| crystal | case | theory | remark | EA (bulk band edge, mean of both faces) [eV] |
|---|---|---|---|---|
| a free-standing (100) film of 8 cation layers cut from rock salt (Fm-3m) MgO | at +2% biaxial strain, bare | r2SCAN+rVV10 | not checked against measurements; the k-mesh can miss a band edge | 0.03 |